First-principles data

Within r²SCAN+rVV10//rev-vdW-DF2, Ta(CH3O)4(NH2) on N-terminated ε-TaN(10-11) (remark: the same calculation in rev-vdW-DF2 missed its lab check; a bond is so stretched that an adsorbate may be little more than its pieces; some starts fell apart, so it may be short-lived) is found to have a formation energy (against Ta(s), CH4(g), H2O(g), NH3(g) and H2(g)) of -3.65 eV.